Simulation summary

crystal	symmetry	theory	ΔE_f [eV atom⁻¹]
Ti4GaGe	P-6	r2SCAN	-0.55